First-principles data

1. Mg₃Pd₁₃Si₂(115) surface in P4/mmm: r²SCAN γ_surf 1.44 J/m^2
2. Ge₆La₄Mg₇(100) surface in C2/m: r²SCAN γ_surf 0.87 J/m^2
3. IrAsSe in Pca21, (001) surface: r2SCAN+rVV10 (remark: may be polar) γ_surf 1.65 J/m^2
4. PbCdI4 in I41/a, (105) surface: r2SCAN+rVV10 (remark: perhaps lowered by a distortion) γ_surf 0.23 J/m^2
5. ordered PbZr₀.₇₅Ti₀.₂₅O₃(031) surface in Pm: r²SCAN γ_surf 0.97 J/m^2
6. Mo2NiPt in Pmma, (201) surface, no spin: r²SCAN γ_surf 2.64 J/m^2
7. CO₂Ta₂Ti(111) surface in Amm2: r²SCAN γ_surf 2.01 J/m^2
8. ordered Mg₁.₅Cd₀.₅RhCuSb₂(001) surface in P4̄m2: r2SCAN+rVV10 γ_surf 1.16 J/m^2
9. AlCdLiP₂(101) surface in I2₁2₁2₁: r²SCAN (remark: may be polar) γ_surf 0.90 J/m^2
10. BiGaSn₂(114) surface in I4̄2d: RPBE γ_surf 0.33 J/m^2
11. IrCu2Zn in P4/nmm, (103) surface: r²SCAN γ_surf 1.69 J/m^2
12. CaCN2 in R-3m, (01-12) surface: r²SCAN γ_surf 0.49 J/m^2